Calculated properties

| formula | system | method | remark | result |
|---|---|---|---|---|
| Co(CH2CHCH2) adsorbed on Co/Si-terminated CoSi2(110) | - | RPBE//rev-vdW-DF2 | the same calculation in rev-vdW-DF2 missed its lab check | E_form (ref. Co(s), CH4(g), H2(g)) 2.39 eV |
| NH2 adsorbed on Ru(0001) precovered with 5.9 CH3 per nm² | 1.02 nm² cell | rev-vdW-DF2 | this method missed its lab check on clean surfaces | E_form using NH3 gas and H2 gas as references -0.49 eV; change in adsorption energy relative to the clean surface (positive = weaker binding) 0.26 eV |
| Cp adsorbed on Co/Si-terminated CoSi(100) precovered with 15.4 Si per nm² | periodic surface cell of 1.17 square nanometres | r2SCAN+rVV10//rev-vdW-DF2 | the same calculation in rev-vdW-DF2 missed its lab check on clean surfaces; the slab's lower magnetic state isn't used | E_form using CH4 gas and H2 gas as references 5.07 eV; change in adsorption energy relative to the clean surface (positive = weaker binding) -0.35 eV |
| cyclic adsorbate cyclo[CCH2CH2CHCHCHCH2CH] on an Ir(100) slab | - | RPBE//rev-vdW-DF2 | the same calculation in rev-vdW-DF2 missed its lab check | E_form using CH4 gas and H2 gas as references 8.84 eV |
| interstitial O in a-InGaZnO4 at a reduced density of 5.24 g/cm³ | at a site where it rests at charge 0 as a peroxide ion, with O bonded to Ga at 1.91 Å, Ga at 1.95 Å, and O bonded to In at 2.17 Å, Fermi level at the conduction band minimum, against ½O2 | r2SCAN | a learned potential made the glass; not checked against measurements, and a related check on crystals missed; one site in one model | E_form, charge state -2 -0.83 eV |
| MoN(PF3) adsorbate on the mixed molybdenum/nitrogen termination of beta-Mo2N(001) | - | RPBE//rev-vdW-DF2 | the same calculation in rev-vdW-DF2 missed its lab check; a ligand is bound by another atom than usual | formation energy relative to Mo(s), HF(g), PH3(g), NH3(g) and H2(g) -0.04 eV |
| H_i defect near the interface of nitrided SiO2 on the (11-20) face of 4H-SiC | 2.3 Å into the amorphous SiO2 from interface 1, bonded to 1 N at charge +1, bonded to 1 Si at charge -1, Fermi level at the VBM of 4H-SiC, against H2 molecules | HSE06 | one site in one model; not checked against measurements | E_form(q = 0) 2.58 eV |
| O vacancy near the interface of HfO2/SiO2 on the (110) surface of Si | 1.2 Å into the amorphous SiO2 from interface 1, the upper (110) face of Si against SiO2, at a site bonded to 2 Si, Fermi level at the VBM of Si, against O2 molecules | r2SCAN | one site in one model; not converged with the cell's size; not checked against measurements | E_form(q = +1) 6.61 eV |
| one added water molecule (whole or as two hydroxyls) in amorphous Ga-Zn oxide (Ga:Zn = 1:2) | mean over sites beside voids, Fermi level at the conduction band minimum, against water vapour | r2SCAN | a learned potential made the glass; not checked against measurements, and a related check on crystals missed; without dispersion | formation energy, charge 0, as two hydroxyls -1.40 eV; formation energy, charge 0, as a whole molecule -0.98 eV |
| O adsorbed at the Ni termination of δ-Ni2Si(100) (b < a < c axis convention) in the presence of 13.4 pre-adsorbed Si per nm² | periodic surface cell of 1.05 square nanometres | RPBE//rev-vdW-DF2 | the same calculation in rev-vdW-DF2 missed its lab check on clean surfaces | E_form using H2O gas and H2 gas as references -1.07 eV; change in adsorption energy relative to the clean surface (positive = weaker binding) -1.12 eV |
| oxygen interstitial close to the SiO2/Si3N4 interface | 0.5 Å into the amorphous SiO2 from interface 2, bonded to 2 Si at charge +2, bonded to 2 Si at charge -2, Fermi level at the VBM of amorphous Si3N4, against O2 molecules | r2SCAN | one site in one model; includes a wider rearrangement of the stack; the defect moves or rebonds away from this site; not converged with the cell's size; not checked against measurements | E_form(q = +2) 0.04 eV |
| Al(CH3CH(CH2)CH3)(acac) adsorbed on Al/Cu-terminated θ-CuAl2(101) | acac: acetylacetonate | optB88-vdW//rev-vdW-DF2 | the same calculation in rev-vdW-DF2 missed its lab check | E_f (vs. Al(s), CH4(g), H2O(g), H2(g)) 4.06 eV |